With PW91, we obtain for Bi2O2Se [I4/mmm] (+1.5% biaxial strain in the (001) plane) a calculated min. direct gap of 1.294 eV.